[DFT-PBEsol] ordered Nb₃In₀.₂₅Al₀.₇₅ in Pmmm, neutral vacant Nb site (Va_{Nb}) (site 4 of 5), relative to the pure elements, supercell of 32 atoms: E_form = 2.08 eV
[DFT-PBEsol] SrPt₄Ge₂ in P4₂/mnm, neutral vacant Ge site (Va_{Ge}), relative to the pure elements, supercell of 28 atoms: E_form = 1.83 eV
[rVV10] Sb₂SSeI₂ in Pm, neutral S antisite on the I site (S_{I}) (3-fold site), relative to the pure elements, supercell of 24 atoms: E_form = 1.21 eV
[SevenNet-l3i5 (machine-learned potential)] ZnGaSnSb₃ in Imm2, neutral Sb antisite on the Sn site (Sb_{Sn}), relative to the pure elements, supercell of 30 atoms: E_form = 0.63 eV
[optB88-vdW] AsSeCl in C2/m, neutral As antisite on the Se site (As_{Se}), relative to the pure elements, supercell of 36 atoms (remark: doubtful: it includes the strain energy of another functional's geometry): E_form = 1.09 eV
[r2SCAN+rVV10] LiRaFeF₆ in P312, neutral Cu interstitial (Cuᵢ), relative to the pure elements, supercell of 27 atoms (remark: doubtful: it includes the strain energy of another functional's geometry): E_form = 1.96 eV
[DFT-r2SCAN] La₂Y₂Sn₂O in I4/mmm, neutral vacant O site (Va_{O}), relative to the pure elements, supercell of 35 atoms: E_form = 6.65 eV
[DFT-PBEsol] Ga₂AlN₃ in Pm, neutral vacant Ga site (Va_{Ga}) (site 4 of 4), relative to the pure elements, supercell of 48 atoms: E_form = 7.58 eV
[WC] Ga₆AlAsSb₆ in R3m, neutral vacant Sb site (Va_{Sb}) (site 1 of 6), relative to the pure elements, supercell of 42 atoms (remark: doubtful: it includes the strain energy of another functional's geometry): E_form = 2.47 eV
[r2SCAN+D3(BJ)] Hf₂ZrS₄Te₂ in P3m1, neutral vacant Zr site (Va_{Zr}), relative to the pure elements, supercell of 36 atoms: E_form = 5.19 eV
[PET-OMat-S (machine-learned potential)] Ca₂Ru₂O₇ in Imma, neutral interstitial Ca (Caᵢ), relative to the pure elements, supercell of 44 atoms: E_form = -2.66 eV
[r2SCAN+SOC] Sc₅BiSe₄ in Immm, neutral vacant Sc site (Va_{Sc}) (site 3 of 3), relative to the pure elements, supercell of 30 atoms (remark: doubtful: it includes the strain energy of another functional's geometry): E_form = 0.43 eV
[DFT-r2SCAN] Hf3ZrO8 in Amm2, neutral O vacancy (site 4 of 6), 24-atom cell, from the pure elements: E_form = 6.54 eV
[DFT-PBEsol] Nb₂W₃MoC₆ in Pmm2, neutral vacant C site (Va_{C}) (site 3 of 6), relative to the pure elements, supercell of 48 atoms: E_form = 2.00 eV
[r2SCAN+SOC] Mg₃RuRh₂Sn₃ in P6̄2m, neutral vacant Mg site (Va_{Mg}), relative to the pure elements, supercell of 27 atoms (remark: doubtful: it includes the strain energy of another functional's geometry): E_form = 1.87 eV
[PET-OMat-S (machine-learned potential)] Pt₈Te in I4/mmm, neutral vacant Pt site (Va_{Pt}) (next to 11 Pt and 1 Te), 27-atom host supercell, Pt-rich regime: E_form = 0.59 eV